Simulation summary

We ran r²SCAN on FeTiB (space group P-62m, no. 189) and found that its density is 6.29 g/cm³, its energy above competing phases is 74 meV/atom, its cohesive energy is 5.77 eV/atom and its states at Fermi level is 0.29 per eV per atom.